Calculated properties

When tetragonal Nb$_{3}$Ir$_{2}$ in P4/mmm (fixed V$_{3}$Ir$_{2}$ cell) is calculated with r²SCAN, the calculated band-gap energy is 0.00 eV. Measurements on unstrained Nb0.6Ir0.4 (alloy) find a band gap of 0 eV (a metal, no gap).